compound; symmetry; system; functional; remark; result
single Ca atom on freestanding 1H-WS2 monolayer with two adjacent S vacancies in the top S layer; -; adatom arriving from the upper side, at its relaxed position; r²SCAN+rVV10; this method missed its lab check; height above the sheet's mid-plane 2.58 Å
Al1 N1; -; silicon–germanium complex (Si_Al–Ge_Al), charge -2, atom: Si with 4 N at 1.65 to 1.81 Å, part of the defect; HSE06 ΔSCF on r²SCAN geometries; "such values missed their lab check; the frozen core may make Si's shifts 10 to 20% too large"; core-level Si 2p binding-energy shift (relative to Si on Al's site at charge +1) -1.90 eV
selenium-doped GaP (F-43m) with a dopant concentration of 3.9×10²⁰ atoms/cm³ (1.56% of the phosphorus replaced); -; neutral dopants in a periodic supercell, lattice constants fixed at the undoped r2SCAN values, -43m site symmetry; r²SCAN; not checked against measurements; "mean nearest-neighbor distance of Se 2.527 Å; displacement of Se from the lattice site 0.00 Å; mean nearest-neighbor distance of the replaced atom in the undoped host 2.361 Å"
H2O* + O* → 2 OH* on the Ir(100) surface; -; -; rev-vdW-DF2; -; "O-H distance in the transition state (breaking bond) 1.22 Å; H-O distance in the transition state (forming bond) 1.22 Å; magnitude of the transition state's imaginary frequency (rigid slab) 901 cm-1; net Bader charge on the adsorbate in the transition state -0.78 e; zero-point correction to the forward barrier -0.09 eV"
pristine GaAs(110); -; etch step NF3(g) → F (on 1 Ga) + NF2 (on 1 As) (NF3 breaking its N-F bond), in-plane cell area of 1.35 nm²; r²SCAN+rVV10; charges from the smooth valence density; "total Bader charge of the atoms that came from the gas (at the transition state) -0.13 e; total Bader charge of the atoms that came from the gas (with the products adsorbed) -1.21 e"
extra O atom at an interstitial site near the amorphous HfO2/amorphous SiO2 interface; -; distance to interface 1 = 4.0 Å, in a-SiO2, CN(O) = 2 at q = +2, CN(Hf) = 3 at q = -2; HISS; "one site in one model; the defect moves or rebonds away from this site; its depth differs with its charge; the same calculation in HSE06 missed its lab check"; "effective correlation energy U (charge +1) 0.54 eV; effective correlation energy U (charge 0) 0.93 eV"
Re(0001) surface, no adsorbates or surface termination groups; -; reaction N2H4 → NHNH2* + H* (dissociative adsorption), surface supercell of 1.05 nm²; r²SCAN+rVV10; -; "Bader charge of the reacting N atom at the transition state -0.77 e; Bader charge of the reacting H atom at the transition state 0.01 e"
monoclinic ZrO2; P21/c; Ga on Zr's site next to Ge on Zr's site, charge 0, spin 1/2, about C1 symmetry, nucleus: Zr with 7 O at 2.09 to 2.25 Å, 3.36 Å from the atom with the most spin; HSE; "a lower, rearranged state exists; the isotropic part is numerically unsure by about 3 MHz; the isotropic part lacks core polarization"; isotropic ⁹¹Zr hyperfine coupling a 4.54 MHz
free-standing (001) slab of polar orthorhombic (Pca21) ZrO2 with 6 cation layers; -; polar direction c, 1×2 lateral cell, positive face capped with 2 OH⁻ and negative face with 2 H⁺, 2 Sc atoms on the Zr sublattice and 1 vacant O site per 53 Å² cell, dopants confined to the outermost cation layer of the positive-polarity face; r²SCAN on r²SCAN+rVV10 geometries; "not checked against measurements; includes a lasting rearrangement of the host"; solution energy (taking up bixbyite Sc2O3 and giving off monoclinic ZrO2) 0.025 eV per Sc
amorphous multicomponent oxide with In, Ga and Zn cations in a mole ratio of 2:3:1; -; "In atom (neighbours O at 2.03, 2.11, 2.11 and 2.12 Å; nearest metal Zn at 2.85 Å; 2.0 Å from the defect) at an O vacancy (charge +2; the missing O was bonded to 2 In, 1 Ga and 1 Zn; nearest metals In at 2.0 Å, Zn at 2.0 Å, In at 2.4 Å, Ga at 2.6 Å and Ga at 3.6 Å)"; r²SCAN; "not checked against measurements; a learned potential made the glass; without the cell's charged background, about 0.2 eV higher per unit of positive charge; with the core hole its sign may differ"; "initial-state In 1s binding-energy shift (relative to its element's mean in the defect-free film) 0.84 eV; initial-state In 1s binding-energy shift (relative to the same atom without the defect) 0.64 eV"
gas-phase dissociative electron attachment e⁻ + AsMe2(tBu) → AsMe2 + tBu⁻; -; -; r²SCAN-D4//ωB97X-D3(BJ); not checked against measurements; thermochemical threshold energy at 0 K 2.36 eV
amorphous In-Ga oxide (In:Ga = 1:5); -; "Ga atom (neighbours O at 1.85, 1.86, 1.89, 1.91 and 2.05 Å; nearest metal Ga at 2.79 Å; 2.59 Å from the defect) at interstitial H (charge +1; as a hydroxyl; nearest metals Ga at 2.3 Å, Ga at 2.6 Å, Ga at 2.8 Å, Ga at 2.8 Å and Ga at 2.8 Å)"; HSE06 ΔSCF on r²SCAN geometries; "not checked against measurements; a learned potential made the glass; without the cell's charged background, about 0.2 eV higher per unit of positive charge"; core-level Ga 2p binding-energy shift (relative to its element's mean in the defect-free film) 0.34 eV
surface reaction HCl(ads) + O(ads) → OH(ads) + Cl(ads) on Si-terminated PtSi(011) (b < a < c setting); -; -; rev-vdW-DF2; "this method missed its lab check; the surface itself rearranges"; activation barrier from the separately adsorbed reactants 0.32 eV
HCOOH adsorbed on fluorinated β-Ga2O3(010), with 2.9 terminal F and 8.7 bridging F per nm²; -; coverage 0.73 per nm², intact; HSE06-D3//r²SCAN+rVV10; "not checked against measurements; the surface is metastable, as it has a lower form"; adsorption energy (negative if bound) -1.51 eV
CoCp(CO)2 adsorbed on bare bixbyite In2O3(111); -; non-dissociative adsorption, θ = 0.56 nm⁻²; rev-vdW-DF2//r²SCAN+rVV10; not checked against measurements; adsorption energy (negative if bound) -0.98 eV
arsenic substituting for a threefold-coordinated silicon atom bonded to three nitrogen atoms close to the interface of SiO2 on Si3N4; -; 6.8 angstroms inside the Si3N4 (amorphous) from interface 1; TASK; "one site in one model; a metastable level in HSE06; the same calculation in HSE06 missed its lab check"; "transition level above valence band of amorphous Si3N4 (0/-1) 2.58 eV; transition level above valence band of amorphous Si3N4 (-1/-2) 2.66 eV"
OsAl; Pm-3m; Cu on Al's site, rich limits set by the pure elements or spontaneous vacancies, ignoring other compounds; optB86b-vdW on r²SCAN geometries; not checked against measurements; "solution energy (Os-rich, Cu from bulk Cu) 1.28 eV; solution energy (Al-rich, Cu from bulk Cu) 2.02 eV"
α-cristobalite SiO2(101) with 4.9 single silanols per nm²; -; band of the Si-O stretch of O bonded to Hf and Si (one mode per cell) at the reacting site after the step Hf-O-H* + GaMe3 → Hf-O-GaMe2* + CH4 (earlier: HfCl4 binds at O-H and loses Cl as HCl, then H2O replaces the grafted group's Cl with OH, releasing HCl (three times)), 1.6 nm² cell; rev-vdW-DF2; "not checked against measurements; the product may have lower forms"; infrared intensity (per cell, field normal to the surface) 220 km/mol
metathesis reaction NiCl2 + Al(C2H5)3 → Ni(C2H5)Cl + Al(C2H5)2Cl in the gas phase; -; -; PBE0-D3(BJ)//ωB97X-D3(BJ); not checked against measurements; reaction enthalpy at 298 K -24.9 kJ/mol
alpha-Al2O3; -; zinc–germanium complex (Zn_Al–Ge_Al), charge +1, spin 1/2, about C1 symmetry, nucleus: O with 3 Al at 1.86 to 1.96 Å and 1 Zn at 2.08 Å, with the most spin; HSE; -; "principal ¹⁷O hyperfine value (smallest in size) 8.12 MHz; principal ¹⁷O hyperfine value (middle in size) 8.21 MHz; principal ¹⁷O hyperfine value (largest in size) -98.1 MHz; core-polarization part of the isotropic ¹⁷O hyperfine coupling 29.7 MHz"
a regular Si-O bond near the interface of amorphous Y2O3 on amorphous SiO2; -; 0.7 Å into the amorphous SiO2 from interface 1, total charge 0, reaction: Si-O + H2 → Si-H + H-O; RPBE; "one path at one site in one model; may include a change elsewhere in the stack; not checked against measurements"; "forward barrier 1.26 eV; reverse barrier 1.29 eV; reaction energy (final less initial state) -0.03 eV"
H_i near the interface between amorphous SiO2 and β-Ga2O3(-201); -; 5.2 Å into the β-Ga2O3 from interface 2, bonded to 1 O at charge +1, bonded to 2 Ga at charge -1; TASK; "one site in one model; a metastable level in HSE06; the H stays a proton, with its electrons on the stack's own atoms; the same calculation in HSE06 missed its lab check"; "transition level above valence band of β-Ga2O3 (+1/0) 4.17 eV; transition level above valence band of β-Ga2O3 (0/-1) 2.36 eV"
rutile SnO2; P4_2/mnm, no. 136; lanthanum at the tin position (La_Sn), charge state -1, free-carrier scattering neglected, defect concentration 1 × 10²⁰ cm⁻³, directionally averaged; r²SCAN + T-matrix and Boltzmann transport; "this method missed its lab check on dopants that give free carriers; the defect's scattering is probably a little low"; "lattice thermal conductivity at 200 K 42.4 W/(m K); lattice thermal conductivity at 400 K 23.5 W/(m K); lattice thermal conductivity at 600 K 16.4 W/(m K)"
hydrogen at the Σ5 (210)[001] symmetric tilt grain boundary in fcc silver; -; 0.75 nm² per solute atom; r²SCAN; only its sign was checked against measurements; "Rice-Wang change in the work of separation per solute atom (negative if embrittling) (solute left where the cleavage finds it) -0.40 eV; change in the work of separation per area (solute left where the cleavage finds it) -0.09 J/m²"